{"compound": "Hg2Ge2AsP3", "space_group": "C2", "system": "point defect H_i", "method": "the study of a defect in HSE06 (with r2SCAN's lattice and size correction)", "HSE06 formation energy of H_i⁺ at the VBM (H2 gas reference) [eV]": 0.68}
{"compound": "SrNb8O14", "space_group": "Pbam", "system": "point defect H_i", "method": "the study of a defect in HSE06 (with r2SCAN's lattice and size correction)", "HSE06 formation energy of H_i⁺ at the VBM (H2 gas reference) [eV]": -0.83}
{"compound": "LiSrN", "space_group": "P42/mmc", "system": "point defect H_i", "method": "the study of a defect in HSE06 (with r2SCAN+rVV10's lattice and size correction)", "HSE06 formation energy of H_i⁺ at the VBM (H2 gas reference) [eV]": -0.75}
{"compound": "half-Heusler lithium zinc nitride", "system": "point defect H_i", "method": "the study of a defect in HSE06 (with r2SCAN+rVV10's lattice and size correction)", "HSE06 formation energy of H_i⁺ at the VBM (H2 gas reference) [eV]": 0.07}
{"compound": "MgHg2CdS4", "space_group": "I-42m", "system": "point defect H_i", "method": "the study of a defect in HSE06 (with r2SCAN+rVV10's lattice and size correction)", "HSE06 formation energy of H_i⁺ at the VBM (H2 gas reference) [eV]": -0.13}
{"compound": "Ag2In2Se3S", "space_group": "C2", "system": "point defect H_i", "method": "the study of a defect in HSE06 (with r2SCAN+rVV10's lattice and size correction)", "HSE06 formation energy of H_i⁺ at the VBM (H2 gas reference) [eV]": 0.61}